{"compound": "Bi2Te2Se on In2Se3-tet", "method": "HSE06 with r²SCAN's spin-orbit shift", "calculated lower sheet's gap [eV]": 1.50}
{"compound": "PtSe2/PtSeTe vdW heterojunction", "method": "HSE06 with r²SCAN's spin-orbit shift", "calculated lower sheet's gap [eV]": 1.13, "calculated upper sheet's gap [eV]": 1.74}
{"compound": "Mo0.75W0.25Te2/MoSe2 vdW heterojunction", "method": "HSE06 with r²SCAN's spin-orbit shift", "calculated lower sheet's gap [eV]": 1.79, "calculated upper sheet's gap [eV]": 1.33}
{"compound": "GaS/In2Se3-up vdW heterojunction", "method": "HSE06 with r²SCAN's spin-orbit shift", "calculated lower sheet's gap [eV]": 1.50, "calculated upper sheet's gap [eV]": 3.30}
{"compound": "PbI2 on BiOBr", "method": "HSE06 with r²SCAN's spin-orbit shift", "calculated lower sheet's gap [eV]": 3.08, "calculated upper sheet's gap [eV]": 2.54}
{"compound": "PbI2 on MoSi2N4", "method": "HSE06 with r²SCAN's spin-orbit shift", "calculated lower sheet's gap [eV]": 2.40, "calculated upper sheet's gap [eV]": 2.54}
{"compound": "MgI2/ZrNI vdW heterojunction", "method": "HSE06 with r²SCAN's spin-orbit shift", "calculated lower sheet's gap [eV]": 1.17, "calculated upper sheet's gap [eV]": 4.25}
{"compound": "phosphorene/Cu2WS4 vdW heterojunction", "method": "HSE06 with r²SCAN's spin-orbit shift", "calculated lower sheet's gap [eV]": 2.48, "calculated upper sheet's gap [eV]": 1.55}
{"compound": "ZrSe2/BiI3 vdW heterojunction", "method": "HSE06 with r²SCAN's spin-orbit shift", "calculated lower sheet's gap [eV]": 2.16, "calculated upper sheet's gap [eV]": 1.08}
{"compound": "HgI2/InSe vdW heterojunction", "method": "HSE06 with r²SCAN's spin-orbit shift", "calculated lower sheet's gap [eV]": 2.39, "calculated upper sheet's gap [eV]": 2.56}
{"compound": "ZrSe2/WS2 vdW heterojunction", "method": "HSE06 with r²SCAN's spin-orbit shift", "calculated lower sheet's gap [eV]": 2.04, "calculated upper sheet's gap [eV]": 1.08}
{"compound": "HfSe2/PtSeTe vdW heterojunction", "method": "HSE06 with r²SCAN's spin-orbit shift", "remark": "unreliable, as it has next to no gap", "calculated lower sheet's gap [eV]": 1.13, "calculated upper sheet's gap [eV]": 1.13}
{"compound": "MgCl2/WSeTe vdW heterojunction", "method": "HSE06 with r²SCAN's spin-orbit shift", "calculated lower sheet's gap [eV]": 1.49, "calculated upper sheet's gap [eV]": 7.44}
{"compound": "PdSe2/PtSe2 vdW heterojunction", "method": "HSE06 with r²SCAN's spin-orbit shift", "calculated lower sheet's gap [eV]": 1.74, "calculated upper sheet's gap [eV]": 2.25}
{"compound": "WSeTe/PtTeSe vdW heterojunction", "method": "HSE06 with r²SCAN's spin-orbit shift", "remark": "unreliable, as it has next to no gap", "calculated lower sheet's gap [eV]": 1.13, "calculated upper sheet's gap [eV]": 1.49}
{"compound": "CH/ZrSeS vdW heterojunction", "method": "HSE06 with r²SCAN's spin-orbit shift", "remark": "unreliable, as it has next to no gap", "calculated lower sheet's gap [eV]": 1.38, "calculated upper sheet's gap [eV]": 4.32}
{"compound": "PdS2 on BiOBr", "method": "HSE06 with r²SCAN's spin-orbit shift", "calculated lower sheet's gap [eV]": 3.08, "calculated upper sheet's gap [eV]": 2.21}
{"compound": "Mo0.5W0.5S2/BiBrTe vdW heterojunction", "method": "HSE06 with r²SCAN's spin-orbit shift", "calculated lower sheet's gap [eV]": 1.41, "calculated upper sheet's gap [eV]": 2.05}
{"compound": "antimonene/SnS2 vdW heterojunction", "method": "HSE06 with r²SCAN's spin-orbit shift", "remark": "unreliable, as it has next to no gap", "calculated lower sheet's gap [eV]": 2.46, "calculated upper sheet's gap [eV]": 1.47}
{"compound": "HfSeS on GaGeTe", "method": "HSE06 with r²SCAN's spin-orbit shift", "calculated lower sheet's gap [eV]": 1.58, "calculated upper sheet's gap [eV]": 1.41}
{"compound": "CaFI on GaS", "method": "HSE06 with r²SCAN's spin-orbit shift", "calculated lower sheet's gap [eV]": 3.30, "calculated upper sheet's gap [eV]": 5.25}
{"compound": "GaGeTe on SnS2", "method": "HSE06 with r²SCAN's spin-orbit shift", "remark": "unreliable, as it has next to no gap", "calculated lower sheet's gap [eV]": 2.46, "calculated upper sheet's gap [eV]": 1.58}
{"compound": "Mo0.5W0.5S2 on SnSb2Te4", "method": "HSE06 with r²SCAN's spin-orbit shift", "calculated lower sheet's gap [eV]": 0.585, "calculated upper sheet's gap [eV]": 2.05}
{"compound": "PtS2/HfNI vdW heterojunction", "method": "HSE06 with r²SCAN's spin-orbit shift", "calculated lower sheet's gap [eV]": 1.37, "calculated upper sheet's gap [eV]": 2.62}